DFT results

We ran PBEsol on Ir2CoPt intermetallic in P4mm, tetragonal (spins up-up-down-down) and found that its D(E) averaged from about 0.4 eV below to about 0.4 eV above E_F is 1.265 states/eV per atom and its largest local spin magnetic moment μ_spin is 1.314 μ_B.

We ran mTASK on Ta2NbMo3 intermetallic in I4/mmm, tetragonal (-0.75% biaxial strain in the (001) plane) and found that its D(E) averaged from about 0.4 eV below to about 0.4 eV above E_F is 0.660 states/eV per atom.

When zirconium cobalt germanide (ZrCoGe) in Pnma, orthorhombic (-1% uniaxial strain along [010]) is calculated with r2SCAN, the D(E) averaged from about 0.4 eV below to about 0.4 eV above E_F is 0.661 states/eV per atom, the E_strained − E_unstrained is 0.850 meV per atom and the applied uniaxial stress (σ > 0 for tension) is -1.917 GPa.

We ran r2SCAN-L on Fe4Ir8In3Ga in Pm-3m (on the lattice of Fe4Co8In3Ga) and found that its D(E) averaged from about 0.4 eV below to about 0.4 eV above E_F is 0.647 states/eV per atom, its spin polarization near the Fermi level is -63.66 % and its largest local spin magnetic moment μ_spin is 3.031 μ_B.

When gold bismuth arsenide (AuBiAs) in P213, cubic is calculated with HSE06, the D(E) averaged from about 0.4 eV below to about 0.4 eV above E_F is 0.374 states/eV per atom, the Voigt–Reuss–Hill shear modulus is 24.92 GPa, the VRH-averaged elastic modulus E is 68.08 GPa, the C11 is 130.4 GPa, the C12 is 62.01 GPa and the C44 is 20.11 GPa.

When CsErCdTe3 in Cmcm is calculated with PBEsol, the D(E) averaged from about 0.4 eV below to about 0.4 eV above E_F is 0.856 states/eV per atom, the spin polarization near the Fermi level is -74.18 % and the largest local spin magnetic moment μ_spin is 2.620 μ_B.

We ran PBEsol on Y3Fe3Sn intermetallic in Cmcm, orthorhombic and found that its D(E) averaged from about 0.4 eV below to about 0.4 eV above E_F is 1.099 states/eV per atom, its spin polarization near the Fermi level is -15.71 %, its Voigt–Reuss–Hill shear modulus is 40.11 GPa, its VRH-averaged elastic modulus E is 105.0 GPa, its largest local spin magnetic moment μ_spin is 0.620 μ_B and its Poisson's ratio (Hill) is 0.309.

We ran SCAN on platinum aluminum gallium arsenide (Pt10AlGaAs2) in I4/mmm, tetragonal (on the lattice of Ni10AlGaAs2) and found that its D(E) averaged from about 0.4 eV below to about 0.4 eV above E_F is 0.127 states/eV per atom.

We ran PBEsol on tantalum nickel silicide (Ta2NiSi3) in Fmmm, orthorhombic (on the lattice of Zr2NiSi3) and found that its D(E) averaged from about 0.4 eV below to about 0.4 eV above E_F is 0.558 states/eV per atom.

When MgY2Zn2Cd2 intermetallic in P-1, triclinic (P-1 order with 43% unlike pairs) is calculated with PBEsol, the D(E) averaged from about 0.4 eV below to about 0.4 eV above E_F is 0.614 states/eV per atom and the energy per atom referenced to the C2/m atomic arrangement is 17.73 meV per atom.

When CaY3Al8 in R3m (-3% biaxial strain in the (0001) plane) is calculated with HSE06, the D(E) averaged from about 0.4 eV below to about 0.4 eV above E_F is 0.411 states/eV per atom.

We ran SOGGA on GaAs5 in Cc (at 6 GPa) and found that its D(E) averaged from about 0.4 eV below to about 0.4 eV above E_F is 0.318 states/eV per atom.

We ran r2SCAN on CoPd2Cu3Sn6 intermetallic in P3m1, trigonal and found that its D(E) averaged from about 0.4 eV below to about 0.4 eV above E_F is 0.434 states/eV per atom.

When Nb5Ir7 intermetallic in Pmm2, orthorhombic (+2.4% uniaxial strain along [010], other dimensions held) is calculated with r2SCAN, the D(E) averaged from about 0.4 eV below to about 0.4 eV above E_F is 0.793 states/eV per atom, the E_strained − E_unstrained is 11.83 meV per atom and the applied uniaxial stress (σ > 0 for tension) is 10.14 GPa.

When MnNiZn6 in I4/mmm (at 3 GPa) is calculated with LDA, the D(E) averaged from about 0.4 eV below to about 0.4 eV above E_F is 0.405 states/eV per atom and the largest local spin magnetic moment μ_spin is 2.275 μ_B.

When Ta3W2Mo intermetallic in Cmmm, orthorhombic is calculated with LDA, the D(E) averaged from about 0.4 eV below to about 0.4 eV above E_F is 0.754 states/eV per atom.